{"formula": "amorphous HfO2 with 6.7 OH per nm²", "case": "reaction MoO2Cl2 → MoO2Cl* + Cl* at a full inhibitor layer of 3-hexyne (bound by hexyne + H* → C6H11*; 2.5 per nm²), less one molecule per cell,, 1.19 nm² cell", "xc": "optB88-vdW//r2SCAN+rVV10", "remark": "not checked against measurements; in the adsorbed product the ligand only bridges to the surface; one patch of a glass that a learned potential made", "reaction energy (from the separated reactants to the adsorbed products) [eV]": -1.60}
{"formula": "clean TiN(100)", "case": "reaction C5H9O2* → C5H9O* + O* at a full inhibitor layer of pivalic acid (bound by tBuCOOH → C5H9O2* + ½ H2; 3.9 per nm²), A = 1.78 nm² per cell", "xc": "rev-vdW-DF2//r2SCAN+rVV10", "remark": "r2SCAN+rVV10 missed its lab check on layers' densities and losses; the products may lie far above their lowest places", "reaction energy (to the adsorbed products) [eV]": 1.93}
{"formula": "clean (110) surface of tungsten", "case": "reaction MoCl5 → MoCl4* + Cl* at a full inhibitor layer of octylphosphonic acid (bound by OctPO3H2 → PC8H18O3* + ½ H2; 5.4 per nm²), less one molecule per cell,, A = 1.48 nm² per cell", "xc": "r2SCAN+rVV10", "remark": "not checked against measurements; includes a rearrangement of the surface; other bonds change too; the inhibitors move aside, over an unknown barrier; the reference layer relaxed to a lower form", "reaction energy (from the separated reactants to the adsorbed products) [eV]": -3.13}
{"formula": "a-SiO2 with a surface OH coverage of 4.1 per nm²", "case": "reaction O-[C10H23Si]* + HfCp(NMe2)3 → O-Hf(C5H5)(NMe2)2* + [C10H23Si]NMe2 (HfCp(NMe2)3 = (cyclopentadienyl)tris(dimethylamido)hafnium) at a full inhibitor layer of (dimethylamino)dimethyl(octyl)silane (bound by SiMe2(nOct)(NMe2) + H* → SiC10H23* + C2H7N; 2.8 per nm²), A = 1.45 nm² per cell", "xc": "HSE06-D3(BJ)//r2SCAN+rVV10", "remark": "not checked against measurements; a spectator ligand has slipped on or left its metal; one patch of a glass that a learned potential made; the slab has a lower form", "reaction energy (from the separated reactants to the adsorbed products) [eV]": 2.33}